Bi2ScO4F [C2/m, No. 12]
functional: r2SCAN meta-GGA
static dielectric constant ε0: 52

Li2BaSnO4 [I-42m]
functional: r2SCAN meta-GGA
static dielectric constant ε0: 11

K2SrMgP2 [P-4m2, No. 115]
functional: DFT (PBEsol)
static dielectric constant ε0: 18

Ca3AlO4F [I4/mcm]
functional: r2SCAN+D3(BJ)-ATM
static dielectric constant ε0: 24

Rb2TeBr4I2 [C2/m, No. 12]
functional: r2SCAN meta-GGA
static dielectric constant ε0: 8

GaAlN2 [Pmm2]
functional: DFT (PBEsol)
static dielectric constant ε0: 9

RbHS [Cmcm, No. 63], +2% biaxial strain in the (001) plane, other dimensions held
functional: r2SCAN+D3(BJ)
static dielectric constant ε0: 6

ordered CaSe0.5S0.5 [R-3m, No. 166]
functional: DFT (PBEsol)
static dielectric constant ε0: 12

CsHS [R3m, No. 160]
functional: DFT (PBEsol)
static dielectric constant ε0: 7

ordered K0.5Na0.5PbBr3 [R3, No. 146]
functional: DFT (PBEsol)
static dielectric constant ε0: 16

Rb2GeF2Cl4 [C2/m, No. 12]
functional: DFT (PBEsol)
static dielectric constant ε0: 7

Sn2CN4 [Aea2, No. 41], -1.2% uniaxial strain along [001]
functional: DFT (PBEsol)
static dielectric constant ε0: 11

RbAlO2 [I-42d, No. 122]
functional: DFT (PBEsol)
static dielectric constant ε0: 10

ordered LiGaSe1.5Te0.5 [C2, No. 5], -2% biaxial strain in the (010) plane
functional: DFT (PBEsol)
static dielectric constant ε0: 9

RbClF [I4/mmm, No. 139], on the lattice of CsClF
functional: r2SCAN meta-GGA
static dielectric constant ε0: 12

BeZn4SSe4 [R3m, No. 160]
functional: DFT (PBEsol)
static dielectric constant ε0: 10

SrTiO3 [P21/m, No. 11]
functional: DFT (PBEsol)
static dielectric constant ε0: 10
measured: SrTiO3 (cubic, Pm-3m): static permittivity 310

double perovskite LiLa2TaO6
functional: r2SCAN meta-GGA
static dielectric constant ε0: 30

InGaAlP3 [P63mc]
functional: DFT (PBEsol)
remark: doubtful
static dielectric constant ε0: 12

ordered Mg0.5Cd0.5S0.25Te0.75 [Cm, No. 8], -2.4% biaxial strain in the (001) plane
functional: DFT (PBEsol)
remark: doubtful
static dielectric constant ε0: 9

RbCdF2Br [P4mm, No. 99]
functional: r2SCAN meta-GGA
static dielectric constant ε0: 5

K4SiGeP4 [I222], -1% uniaxial strain along [001]
functional: r2SCAN meta-GGA
static dielectric constant ε0: 10

CaBiS2Br [C2/m, No. 12], +2% biaxial strain in the (010) plane
functional: DFT (PBEsol)
static dielectric constant ε0: 20

Lu2CN2O2 [P63/mmc]
functional: r2SCAN meta-GGA
static dielectric constant ε0: 11